## product complex of the gas-phase ligand exchange Sn(N(CH3)2)4 + AlH3 → SnH(N(CH3)2)3 + AlH2(N(CH3)2), S = 0
ωB97X-D3(BJ) results
r(Al–N) for the bond made in the reaction: 1.90 Å
Mayer bond index of the Al-N bond that the reaction creates: 0.73

## reactant complex of the gas-phase ligand exchange Ti(N(CH3)2)2Cl2 + AlH3 → TiH(N(CH3)2)Cl2 + AlH2(N(CH3)2), S = 0
ωB97X-D3(BJ) results
r(Al–N) for the bond made in the reaction: 3.42 Å
Mayer bond index of the Al-N bond that the reaction creates: 0.00

## product complex of the gas-phase protolysis Al(N(CH3)2)3 + HI → Al(N(CH3)2)2I + HN(CH3)2, S = 0
ωB97X-D3(BJ) results
distance between the Al and N atoms whose bond is broken in the reaction: 2.03 Å
Mayer bond order for the aluminum–nitrogen bond that undergoes cleavage in the reaction: 0.58
distance between the H and I atoms whose bond is broken in the reaction: 3.30 Å
Mayer bond order for the hydrogen–iodine bond that undergoes cleavage in the reaction: 0.00
r(Al–I) for the bond made in the reaction: 2.53 Å
Mayer bond index of the Al-I bond that the reaction creates: 1.02

## intermediate of the gas-phase ligand exchange Ru(Me-amd)2(CO)2 + AlH3 → RuH(Me-amd)(CO)2 + AlH2(Me-amd), singlet, with both the old and the new bonds; Me-amd: N,N'-dimethylacetamidinate
ωB97X-D3(BJ) results
r(Al–N) for the bond made in the reaction: 1.89 Å
Mayer bond index of the Al-N bond that the reaction creates: 0.78

## the reactant complex of the gas-phase ligand exchange Mo(N(CH3)2)4 + Al(CH3)2Cl → Mo(N(CH3)2)3Cl + Al(N(CH3)2)(CH3)2, singlet
ωB97X-V results
r(Al–N) for the bond made in the reaction: 1.96 Å
Mayer bond index of the Al-N bond that the reaction creates: 0.54

## product complex of the gas-phase ligand exchange Ti(N(CH3)2)3Cp + AlH3 → TiH(N(CH3)2)2Cp + AlH2(N(CH3)2), S = 0
ωB97X-D3(BJ) results
r(Al–N) for the bond made in the reaction: 1.92 Å
Mayer bond index of the Al-N bond that the reaction creates: 0.67

## AlH(CH3)2 + N2H4 → AlH(NH2NH)(CH3) + CH4 (gas-phase protonolysis)
ωB97X-D3(BJ) results
Al-N bond length in the first product (bond formed by the reaction): 1.84 Å
Mayer bond order of the new Al-N bond in the first product: 1.38
Hirshfeld partial charge on the Al atom of the first product: 0.47 e
length of the newly formed H–C bond in the second product: 1.10 Å
Mayer bond order (MBO) of the newly formed H–C bond in the second product: 1.00